{"compound": "GeSb4Se7", "space_group": "P-3m1, #164", "system": "at 4 gigapascals", "method": "vdW-DF3-opt2", "calculated band gap [eV]": 0.00}
{"compound": "graţianite (MnBi2S4)", "system": "FM", "method": "r²SCAN", "magnetic moment [μB per atom]": 0.71}
{"compound": "In2AlSb3", "space_group": "I4/mmm, #139", "system": "uniaxial [110] strain of +3%", "method": "r²SCAN", "volume [Å^3/atom]": 27.1}
{"compound": "Pd4Cu3Sn2", "space_group": "C2/m", "system": "-1% biaxial strain in the (100) plane", "method": "SevenNet-l3i5 (machine-learned potential)", "volume [Å^3/atom]": 15.3}